Calculated properties

| Formula | System | Method | Remark | ZPE correction to the activation energy [eV] | Attempt frequency at 300 °C [s⁻¹] |
|---|---|---|---|---|---|
| H out-diffusion at the Cu(100) surface | hydrogen overlayer of 10.2 atoms/nm² (6 per cell), most loosely bound atom migrating from its most stable interstitial site in the top 2.15 Å to its most stable adsorption site, others left adsorbed | rev-vdW-DF2 | not checked against measurements; a host atom moved far off its site; metastable, as a structure with another adatom moved lies lower; rough, as the saddle is mainly a motion of other atoms; the saddle leads to a state with another adatom moved | -0.08 | 1.1e+13 |